DFT results

W3Ir3C2 (space group P-6m2)
functional: r²SCAN
volume: 12.6 Å³/atom

NdMoN3 (space group R3c)
functional: r²SCAN
volume: 12.8 Å³/atom

cubic neodymium pyrogermanate (space group Fd-3m)
functional: r²SCAN+rVV10
volume: 11.8 Å³/atom

orthorhombic CsHfReN4 (space group Pna21)
functional: r²SCAN+rVV10
volume: 21.1 Å³/atom

orthorhombic MgMnAuTe6 (space group Pca21)
functional: r²SCAN
volume: 28.5 Å³/atom

tetragonal Cu16In8Al7ReS32 (space group P-4)
functional: HSE06
volume: 20.1 Å³/atom

Co5Pt4 (space group Cmcm)
functional: r²SCAN
volume: 13.1 Å³/atom

orthorhombic RbSrRu3RhAs4 (space group Pmm2)
functional: r²SCAN
volume: 21.5 Å³/atom

Eu4WO7 (space group P21)
functional: HSE06
volume: 15.4 Å³/atom

rhombohedral LaHfN2 (space group R-3m)
functional: r²SCAN
volume: 14.3 Å³/atom

monoclinic Hf5Ti2N8 (space group C2/m)
functional: r²SCAN
volume: 11.6 Å³/atom

orthorhombic VWC (space group Pna21)
functional: r²SCAN
volume: 11.6 Å³/atom

trigonal BaLuHO2 (space group P31)
functional: HSEsol
volume: 15.3 Å³/atom

monoclinic Na24AuV7Cl48 (space group C2/m)
functional: HSE06
volume: 28.0 Å³/atom

hexagonal WRu3 (space group P-6m2)
functional: r²SCAN
volume: 14.1 Å³/atom

rhombohedral NaWSiBP4 (space group R3m)
functional: r²SCAN
volume: 16.4 Å³/atom